Calculated properties

crystal & method & remark & thermochemical threshold at 0 K [eV] \\
\hline
gas-phase ion-pair formation e⁻ + SiF3(OMe) → SiF3⁻ + OCH3⁺ (rearranged) + e⁻ & CCSD(T)//ωB97X-D3(BJ) & not checked against measurements & 10.24 \\
gas-phase dissociative ionization e⁻ + Co(allyl)(CO)3 → Co(allyl)(CO)2⁺ + CO + 2 e⁻ & B2GP-PLYP-D3(BJ)//ωB97X-D3(BJ) & not checked against measurements; the double hybrid and the other functionals disagree; spin-contaminated & 9.62 \\
gas-phase dissociative electron attachment e⁻ + ZnMe(NiPr2) → ZnMe⁻ + NiPr2 & PBE0-D3(BJ)//ωB97X-D3(BJ) & not checked against measurements & 2.20 \\
reaction W(O)H2(g) + e⁻ → W(O)H⁻(g) + H(g) & CCSD(T)//ωB97X-D3(BJ) & not checked against measurements; some of this molecule's thresholds have a large triples correction & 1.79 \\